DFT results

Crystal, Space group, Theory, Electron effective mass m* [m_0]
HfMo2Se8, P-3m1, sX-LDA, 0.66
C5H10N2S2, C2/c, r2SCAN+D3(BJ), 2.86